Calculated properties

| compound | case | functional | remark | ΔE‡ from the start of the reaction path [eV] | barrier height measured from the separated reactants [eV] |
|---|---|---|---|---|---|
| α-cristobalite SiO2(101) with a single-silanol density of 4.9 nm⁻² | reaction Sn-O-H* + SiMe3(NMe2) → Sn-O-SiMe3* + HNMe2 (next cycle's ligand exchange; following O-H* + SnCl4 → O-SnCl3* + HCl and then O-SnCl3* + H2O → O-SnCl2(OH)* + HCl and then O-SnCl2(OH)* + H2O → O-SnCl(OH)2* + HCl and then O-SnCl(OH)2* + H2O → O-Sn(OH)3* + HCl; the grafted Sn is bonded to one O and one OH of the surface), calculated in a cell of 1.63 square nanometers | RPBE//r2SCAN+rVV10 | r2SCAN+rVV10 missed its lab check on barriers; a barrierless path may exist; a higher saddle may lie on the way; the reference surface relaxed to a lower form; the saddle covers only a later part of the step; the starting fragment isn't quite the equation's | 0.86 | 0.76 |